Simulation summary

1. Ba5V1.25Co3.75O14 [C2/m], randomly substituted solid solution: r2SCAN+U (remark: The cell didn't keep the structure that is given, since the atoms of one kind of site moved 0.35 Å together, so its values are those of a distorted form) ΔEf -2.29 eV per atom
2. Ba2Ta3.5Nb11.5O32 [R-3], random alloy: r²SCAN ΔEf -2.92 eV per atom
3. ordered Ga0.75Al0.25N [Cm]: r²SCAN ΔEf -0.89 eV per atom
4. Cd0.625Mg0.375GeAs2 [I-42d], random alloy: r2SCAN+rVV10 ΔEf -0.21 eV per atom